Simulation summary

AgMoS2O8 (space group C2/m, monoclinic) / r2SCAN+U shifted to the HSE06 gap / principal refractive index at 589 nm (27° from a): 1.81 / refractive index n along [010] at λ = 589 nm: 1.81 / refractive index at 589 nm at 27° to the c axis: 1.84